GGA-PBEsol gives a neutral missing Ta atom in C2 N1 Ta1 Ti2 [P-3m1] (24 atoms per supercell, pure elements as reference) an E_form of 6.10 eV.
r²SCAN+SOC gives a neutral Ta vacancy in TiTa2Nb6 [C2/m] (36-atom cell, from the pure elements) (remark: doubtful: it includes the strain energy of another functional's geometry) an E_form of 2.92 eV.
HSE06 predicts that a neutral O interstitial in Y8CoIn3 [P63mc] (24-atom cell, from the pure elements) (remark: doubtful: it includes the strain energy of another functional's geometry) has an E_form of -4.18 eV.
MS-PBEl gives a neutral In self-interstitial in In5 Pd1 Zr1 [P4/mmm] (28 atoms per supercell, pure elements as reference) (remark: doubtful: it includes the strain energy of another functional's geometry) an E_form of 2.00 eV.
GGA-PBEsol gives a neutral missing Hf atom in Hf2InC MAX phase (32 atoms per supercell, pure elements as reference) an E_form of 5.55 eV.
LDA predicts that a neutral Ti self-interstitial in S10 Sn4 Ti1 [P-3m1] (45 atoms per supercell, pure elements as reference) (remark: doubtful: it includes the strain energy of another functional's geometry) has an E_form of -2.04 eV.
HSE06 gives a neutral Pt vacancy in a sheet of AcPtI (24-atom cell, from the pure elements) (remark: doubtful: it includes the strain energy of another functional's geometry) an E_form of 1.61 eV.
PET-OMat-S (machine-learned potential) predicts that neutral antisite Nb on the Sc sublattice (site 2 of 2) in C6 Nb2 Sc3 Ta1 [C2/m] (36 atoms per supercell, pure elements as reference) has an E_form of -0.14 eV.
SG4 gives a neutral interstitial H atom in Hf4 Mg1 N5 [I4/m] (30 atoms per supercell, pure elements as reference) (remark: doubtful: it includes the strain energy of another functional's geometry) an E_form of 1.47 eV.
PET-OMAD-S (machine-learned potential) gives a neutral Sb vacancy in Rh4Sn3Sb [Pm] (32-atom cell, from the pure elements) an E_form of 3.83 eV.
HSE06 predicts that a neutral Si vacancy (site 5 of 5) in Sn3Si5 [Pm] (32-atom cell, Sn-rich) (remark: doubtful: it includes the strain energy of another functional's geometry) has an E_form of 3.27 eV.
r²SCAN+SOC predicts that a neutral N vacancy (site 1 of 4) in NbW2AlN4 [Pm] (32-atom cell, from the pure elements) has an E_form of 2.10 eV.
HSE06 predicts that a neutral missing W atom (site 1 of 2) in Mo4 Ta1 W3 [Pmmm] (32 atoms per supercell, pure elements as reference) (remark: doubtful: it includes the strain energy of another functional's geometry) has an E_form of 4.59 eV.
SOGGA predicts that a neutral Te-on-Pb antisite in PbCdSn2Te4 [P2/m] (32-atom cell, from the pure elements) (remark: doubtful: it includes the strain energy of another functional's geometry) has an E_form of 1.14 eV.
GGA-PBEsol gives a neutral missing Li atom (4-fold site) in ordered K0.4Li0.6I [C2/m] (30 atoms per supercell, pure elements as reference) an E_form of 3.36 eV.
MACE-MPA-0 (machine-learned potential) predicts that a neutral interstitial B atom in Al12 Rh1 Ru1 [Amm2] (28 atoms per supercell, pure elements as reference) has an E_form of 1.02 eV.
LDA predicts that a neutral interstitial N atom in Te1 Ti1 [P4/nmm] (32-atom host supercell, Te-rich regime) (remark: doubtful: it includes the strain energy of another functional's geometry) has an E_form of -2.00 eV.
r²SCAN+rVV10 gives a neutral missing Pt atom (next to 10 Ni and 2 Pt) in Ni5 Pt3 [Cmmm] (32-atom host supercell, Pt-rich regime) (remark: doubtful: it includes the strain energy of another functional's geometry) an E_form of 2.04 eV.
GGA-PBEsol gives a neutral Ta vacancy in ZrTiTa2Si8 [Amm2] (36-atom cell, from the pure elements) (remark: doubtful: it relaxed to a cell whose proportions differ from the given one's by over 8%) an E_form of 1.08 eV.
PET-OMat-S (machine-learned potential) predicts that a neutral missing Ni atom (12-fold site) in In1 Ni5 V1 [P4/mmm] (28 atoms per supercell, pure elements as reference) has an E_form of 1.88 eV.
HSE06 gives a neutral Pt-on-Al antisite (8-fold site) in RuPtNi2Al2 [P4mm] (24-atom cell, from the pure elements) (remark: doubtful: it includes the strain energy of another functional's geometry) an E_form of 0.94 eV.
LDA predicts that a neutral missing Cu atom (6-fold site) in Cu5 Mg1 [F-43m] (48-atom host supercell, Cu-rich regime) (remark: doubtful: it includes the strain energy of another functional's geometry) has an E_form of 1.08 eV.
PET-OMat-S (machine-learned potential) gives a neutral missing Sb atom (site 3 of 4) in a sheet of ordered Sb2S0.5Te2.5 (20 atoms per supercell, pure elements as reference) an E_form of 2.01 eV.
GGA-PBEsol predicts that a neutral missing La atom in Al1 La2 Ni4 P3 [P-4m2] (30 atoms per supercell, pure elements as reference) has an E_form of 4.59 eV.
r²SCAN+D4 gives neutral antisite In on the Sb sublattice (site 1 of 3) in Al4 As4 In3 Sb3 [Cm] (42 atoms per supercell, pure elements as reference) (remark: doubtful: it includes the strain energy of another functional's geometry) an E_form of 2.09 eV.
GGA-PBEsol gives a neutral Ti-on-Hf antisite (site 3 of 3) in Hf3TiVN5 [R3m] (40-atom cell, from the pure elements) (remark: doubtful: the cells may differ in a second way, such as a distortion that only some of them made, so their differences needn't come from the stated change) an E_form of -0.21 eV.
HSE06 gives a neutral P-on-Al antisite (next to 4 P) in In4Al3P4As3 [P1] (28-atom cell, from the pure elements) an E_form of 3.36 eV.
MACE-MPA-0 (machine-learned potential) gives neutral antisite Mg on the Ca sublattice (site 2 of 2) in Ca3 Mg1 O4 [P4/mmm] (32 atoms per supercell, pure elements as reference) an E_form of 0.83 eV.
r²SCAN+rVV10 predicts that a neutral missing Se atom (site 6 of 6) in Cd2 Mg1 Se3 [Cm] (24 atoms per supercell, pure elements as reference) has an E_form of 3.19 eV.
PET-OMat-S (machine-learned potential) gives a neutral interstitial N atom in ordered Hf0.5Ti1.5C [P63/mmc] (48 atoms per supercell, pure elements as reference) an E_form of -3.63 eV.
rev-vdW-DF2 gives a neutral missing Bi atom in Ba1 Bi2 Mg2 [I4/mmm] (45 atoms per supercell, pure elements as reference) (remark: doubtful: it includes the strain energy of another functional's geometry) an E_form of 2.25 eV.
GGA-PBEsol predicts that a neutral Ga-on-Y antisite in Y2ScGaN4 [C2/m] (32-atom cell, from the pure elements) has an E_form of 3.31 eV.